ferroelectric LiNbO3 (space group R3c), Ba on Nb's site by HSE06 hybrid DFT => nearest-neighbour Ba–O distance, charge state +3 2.54 Å, Ba displacement from the ideal lattice site, charge state +3 0.36 Å, nearest-neighbour Ba–O distance, charge state +1 2.39 Å, Ba displacement from the ideal lattice site, charge state +1 0.42 Å, nearest-neighbour Ba–O distance, charge state -1 2.41 Å, Ba displacement from the ideal lattice site, charge state -1 0.57 Å
1T-HfS<sub>2</sub> (space group P-3m1, No. 164), Au substituting for Hf (AuHf) by r²SCAN+rVV10 (remark: the spin is unsure) => unpaired-spin count for q = +1 0.0, unpaired-spin count for q = 0 1, unpaired-spin count for q = -1 0.0, Au site-projected magnetic moment inside the PAW augmentation sphere, defect charge 0 0.21 μB
4H-CSi, Al–P complex (AlSi–PSi), 4H polytype, 0 charge state, C1 symmetry by r2SCAN meta-GGA => ⟨d(P–C)⟩ over 4 C neighbors of the defect P 1.816 Å, total magnetic moment (spin contribution) 0 μB
a bilayer of GaSe-type Ga2SSe (S-Ga-Ga-Se from the bottom) on SnS2 midway between AbC AbbA and AbC BccB stacking, sites lettered from the bottom, anions in capitals, strained to a common lattice by HSE06-D3(BJ) on r²SCAN+rVV10 geometries (remark: not checked against measurements; sensitive to the layer spacing, which this method didn't relax) => energy relative to AbC AbbA stacking 23.32 meV per unit cell
fluorinated α-Al2O3(0001), with 15.3 bridging F per nm², after adsorbing 2.9 HF per nm², 1.37 nm² cell by r²SCAN+rVV10 (remark: a rebuilt layer, which a real surface needn't reach) => broken backbonds per supercell 7
Ta on Ru's site in amorphous Ru80P20, mean over sites by RPBE on r²SCAN geometries (remark: not checked against measurements; a learned potential made the glass; sites were chosen for an easy hop of the host's atom) => vacancy binding energy, E<sub>b</sub>, with a neighbouring Ru vacancy (positive if attractive) 0.15 eV, migration barrier into a neighboring Ru vacancy 0.52 eV
F⁻ attack with NH<sub>4</sub>⁺ on the Ge-Ge bond of Ge(OH)<sub>3</sub>-GeH<sub>3</sub> in aqueous solution (germanium cluster model), 3 more waters included explicitly, 1 mol dm⁻³ etchant with its components already associated, proceeds associatively by PBE0-D3(BJ)/SMD//B3LYP-D4 (remark: this method missed its lab check; the change with temperature is unreliable; ωB97M-V's barriers for Ge and SiGe are far above those from measured etch rates) => log10 k (Eyring, per bond, k in s⁻¹, 80 °C, 1 M preassociated etchant) -7.6
α-cristobalite SiO<sub>2</sub>(101) with 4.9 NH<sub>2</sub> per 100 Å², etch step (*O)3SiF + HF(g) + H2O(g) → (*O)2SiF2 + *OH + H2O(g) (HF breaking the Si-O back bond, with H2O as the proton's relay), computational cell spanning 1.63 nm² in the surface plane by r²SCAN+rVV10 (remark: this method missed its lab check on barriers; a proton is already shared or passed in the adsorbed state; other bonds change too; the surface is metastable, as it has a lower form) => forward barrier from the adsorbed state 1.36 eV